Computed values

Ni2AsSe2, free-standing 2D crystal, bilayer, parallel stacking, Se over Se by rev-vdW-DF2 => work function 5.40 eV
MoSi (space group Pnma) by DFT (r2SCAN) => volume 15.0 Å³ per atom
TiMgGa (space group P63/mmc) by hybrid DFT (HSE06) => volume 16.9 Å³ per atom
Zr4Ta2BiSb (space group P4/mmm), 2 + 2 superlattice by OFR2 => volume 21.1 Å³ per atom